Compound  Symmetry  System  Functional  Result
HfNbSe₃Te  -  2D sheet  DFT (PBEsol)  DOS near E_F (about ±0.2 eV) 0.459 states/eV per atom
Nb4SiCN2  C2/m  +3% biaxial strain in the (001) plane  DFT (PBE)  DOS near E_F (about ±0.2 eV) 0.434 states/eV per atom; E(ε) − E(0) 25.88 meV per atom; average in-plane normal stress (+ tensile, − compressive) 9.537 GPa
cubic ZrN (zirconium nitride)  Fm-3m  keeping the TiN lattice  WC  DOS near E_F (about ±0.2 eV) 0.257 states/eV per atom; average Fermi velocity 12.26 10⁵ m/s
tetragonal CuO (copper oxide)  P4₂/mmc  -  PW91  DOS near E_F (about ±0.2 eV) 0.557 states/eV per atom; average Fermi velocity 2.965 10⁵ m/s
monoclinic NaLiW₂O₄ (sodium lithium tungsten oxide)  C2/m  under uniaxial strain of +1.5% in the [010] direction  DFT (PBEsol)  DOS near E_F (about ±0.2 eV) 0.130 states/eV per atom; stress along the uniaxial loading direction (positive for tension) 5.422 GPa
monoclinic Au₃In₂Ag intermetallic  C2/m  external pressure of 4 GPa  DFT (PBEsol)  DOS near E_F (about ±0.2 eV) 0.276 states/eV per atom
trigonal SrCu₂As₂ (strontium copper arsenide)  P-3m1  (0001) biaxial strain, ε_∥ = +2.4%, ε_⊥ = 0  r2SCAN meta-GGA  DOS near E_F (about ±0.2 eV) 0.750 states/eV per atom; E(ε) − E(0) 10.24 meV per atom; average in-plane normal stress (+ tensile, − compressive) 3.226 GPa
orthorhombic PtPdSi₂ (platinum palladium silicide)  Pmn2₁  shear strain of +3.38% between the [001] and [100] directions  DFT (PBE)  DOS near E_F (about ±0.2 eV) 0.237 states/eV per atom